Simulation summary

compound, case, functional, remark, result
the aqueous cleavage of the Si-N bond of Si(NHSiH3)2(NH2)-NH2 (a cluster model of silicon nitride) by HF with HCl, "3 further explicit waters, etchant at 1 mol/L, its parts already together, an alternative to the lowest path found, associative path", LC-ωPBE-D3(BJ)/SMD//B3LYP-D4, this method missed its lab check; ωB97M-V's Si-N barriers are far below those from measured etch rates, Gibbs free energy barrier at 25 °C (largest rise from the reactants or any preceding minimum) 43.6 kJ mol⁻¹
"In-Ga-Zn oxide (amorphous, 1:3:2 metal atomic ratio)", "O atom (bonded to 1 In, 2 Ga and 1 Zn; to 2 Ga and 1 Zn without the defect; 3.31 Å from the defect) at an O vacancy (charge 0; the missing O was bonded to 2 Ga and 1 Zn; nearest metals Ga at 1.7 Å, Ga at 1.7 Å, Zn at 2.8 Å, Ga at 3.2 Å and Ga at 3.3 Å)", HSE06 on r²SCAN geometries, such values missed their lab check; a learned potential made the glass, NQCC C_Q for ¹⁷O -3.22 MHz